NiMnTe3 (space group R-3, rhombohedral); r2SCAN; average partial charge on nickel by Bader partitioning: 0.21 e; average partial charge on manganese by Bader partitioning: 0.88 e; average partial charge on tellurium by Bader partitioning: -0.36 e
LiTlZnTe2 (space group C2/m, monoclinic); r2SCAN+rVV10; average partial charge on lithium by Bader partitioning: 0.87 e; average partial charge on thallium by Bader partitioning: 0.51 e; average partial charge on zinc by Bader partitioning: 0.56 e; average partial charge on tellurium by Bader partitioning: -0.97 e